Calculated properties

When scission of surface-bound SiH(CH3)3 into surface-bound SiH(CH3)2 and CH3 on Ru(0001) predosed with Si to 11.8 atoms/nm² (surface cell area 1.02 nm²) is calculated with RPBE//rev-vdW-DF2 (remark: the surface itself rearranges; the layer rearranges into a lower form than its reference; the barrier may be too high, as the path starts above the reactants' lowest state; counts from the reactant's rearranged layer; the top may be too high, as its layer is in a higher form than the reactant's; the reactant is unbound in this method, so this means little), the activation energy (Ea) relative to the adsorbed reactant state is 1.63 eV.
We ran scalar-relativistic MP2 on an isolated pair of neutral Li and Mo atoms (lowest electronic state found, head-on collision, by centre-of-mass energy) (remark: not checked against measurements; less sure, as one determinant describes the pair poorly) and found that its distance of closest approach at 1 eV is 1.905 Å and its distance of closest approach at 3 eV is 1.649 Å.
We ran HSE06 on V_O near the a-HfO2/a-In3GaZn2O8 interface (interface 1, depth 2.0 Å into a-HfO2, CN(Hf) = 2, CN(Zn) = 1, Fermi energy at the a-In3GaZn2O8 VBM, molecular O2 as reference) (remark: one site in one model; not converged with the cell's size; not checked against measurements) and found that its defect formation energy in charge state 0 is 4.75 eV.
When a Si dangling bond (backed by three Si, a centre of the Pb family) near the interface of HfO2/SiO2/Si(110) (0.7 Å into the Si from interface 1, the upper (110) face of Si against SiO2, total charge 0, reaction: Si• + H2 → Si-H + H) is calculated with r²SCAN (remark: one path at one site in one model; the end was held apart, and is no minimum; the same calculation in HSE06 missed its lab check), the reaction energy ΔEr (EFS − EIS) is 1.04 eV.
When a surface Mo atom (bonded to 14 Mo; 2.1 Å below the surface's top heavy atom; one of 16 alike) of bare Mo(110) is calculated with r²SCAN+rVV10, the shortest Mo–Mo bond length is 2.65 Å and the longest Mo–Mo bond is 3.15 Å.
When a Cu–N defect pair (Cu_i–N_O) in α-quartz silicon dioxide (energetically preferred configuration in each charge state) is calculated with r²SCAN (remark: not checked against measurements), the trace of the relaxation volume tensor for q = +1, EF at the VBM is 13.6 Å^3 and the V_rel (q = +1, EF = CBM) is 28.5 Å^3.
When the rearrangement of Hf(NH2)I* into Hf(HI)(NH)* on the Hf/N termination of HfN(100) is calculated with RPBE//rev-vdW-DF2 (remark: this method puts whole depositions too far uphill; the program warned about an electronic state), the energy change of the surface reaction, each species adsorbed on its own is 2.21 eV.
When the etch step (*Si)SiF3 + HF(g) + H2O(g) → *SiH + H2O(g) + SiF4(g) (HF breaking the last Si-Si back bond, with H2O as the proton's relay) on Si(111) with a single hydrogen atom chemisorbed on each first-layer silicon atom (1.15 nm² surface cell) is calculated with r²SCAN+rVV10 (remark: its k-points omit Γ, so the gap may be too wide), the slab valence band maximum (VBM) including surface states, relative to vacuum, before reaction is -5.49 eV, the energy of the lowest unoccupied state of the initial slab, referenced to vacuum is -4.06 eV and the vacuum-referenced energy of the slab's highest occupied state after reaction and desorption of any volatile product is -5.05 eV.
When an O atom (bonded to 2 Ga and 1 Zn; 3.34 Å from the defect) at an O vacancy (charge +2; the missing O was bonded to 1 In, 2 Ga and 1 Zn; nearest metals In at 2.4 Å, Ga at 2.5 Å, Zn at 2.5 Å, Ga at 2.7 Å and Ga at 3.3 Å) in InGaZnO4 (amorphous, low density, 5.53 g/cm³) is calculated with LAK on r²SCAN geometries (remark: such values missed their lab check; a learned potential made the glass), the electric quadrupole coupling constant C_Q of the O-17 nucleus is 5.05 MHz.
We ran ωB97M-V//PBE0-D3(BJ) on the gas-phase reaction YCl2I → YCl2 + I (remark: not checked against measurements) and found that its reaction enthalpy for bond cleavage at 298 K is 365.1 kJ mol⁻¹, its Gibbs free energy change of the reaction at 298 K and 1 bar is 328 kJ mol⁻¹, its Gibbs free energy change of the reaction at 500 K and 1 bar is 301 kJ mol⁻¹ and its Gibbs free energy change of the reaction at 700 K and 1 bar is 275 kJ mol⁻¹.
We ran ωB97X-D3(BJ) on the gas-phase reaction Hf(CH3)2Cp2 + C6H5OH → Hf(OC6H5)(CH3)2Cp + CpH (second reactant: a molecular model of a phenolic hydroxyl; surface modeled: an oxidised carbon mask, or a resist) and found that its ΔS_rxn at 298 K and 1 bar is 28.0 J/(mol K) and its ZPE correction to ΔH_rxn is -10.8 kJ mol⁻¹.
We ran r²SCAN + harmonic transition-state theory on ordinary oxygen site in the vicinity of the interface of amorphous Al2O3 on amorphous In3GaZn2O8 (1.4 Å into the amorphous Al2O3 from interface 2, total charge +1, reaction: O-H → H on another O, sought towards the channel's middle) (remark: one path at one site in one model; may include a change elsewhere in the stack; only H's modes are counted, with one too many at the saddle; no tunnelling; not checked against measurements) and found that its forward kinetic isotope effect, kH/kD, at 125 °C is 2.0, its forward kinetic isotope effect, kH/kD, at 400 °C is 1.5, its KIE (kH/kD) of the reverse reaction at 125 °C is 1.8 and its KIE (kH/kD) of the reverse reaction at 400 °C is 1.4.
We ran HSE06-D3(BJ) on r²SCAN+rVV10 geometries on a parallel bilayer of CdI2-type PbCl2 on InSe in AbbA CaB stacking (sites lettered from the bottom, anions in capitals, strained to a common lattice) (remark: not checked against measurements) and found that its ΔV (top vacuum − bottom vacuum) is 25.2 mV.
When one He atom in Si27C18O45H54 model of organosilicate glass (SiCOH) with a methyl-to-silicon ratio of 2:3 (passing through the bottleneck of one cell (ring of 13 Si and 13 O), centred 1.48 Å from the nearest atom of the undeformed glass, tightest contact He to H at 2.21 Å) is calculated with PBE0-D3(BJ) on r²SCAN+rVV10 geometries (remark: not checked against measurements; the glass is a bond-switching model), the Ea for permeation (highest transition state on the easiest route through the glass vs. the free gas) is 0.16 eV and the percolation barrier for diffusion through the glass, measured from the deepest site is 0.21 eV.
When SiGe (F-43m) with Sb on 6.25% of the Ge sites (1.5×10²¹ cm⁻³) (ordered alloy, periodic array of neutral dopants, at the undoped r2SCAN lattice, no spin-orbit coupling) is calculated with LAK on r²SCAN geometries (remark: not checked against measurements), the energy separation of the L valley from the lowest conduction band minimum in the undoped crystal is 0.450 eV and the dopant-induced change in the L-valley offset from the conduction band edge is 0.014 eV.
When atomic O adsorbed on graphite(0001) (areal density of adsorbates: 0.77 nm⁻²) is calculated with r²SCAN+rVV10, the surface preparation energy (distortion to the adsorption geometry) is 0.85 eV, the E_int between the deformed adsorbate and surface is -2.59 eV, the ΔEc,nl on adsorption (nonlocal dispersion term) is -0.07 eV, the change in vibrational zero-point energy (ZPE) due to adsorption is 0.10 eV and the maximum adsorbate vibrational wavenumber (harmonic approximation) is 767 cm^-1.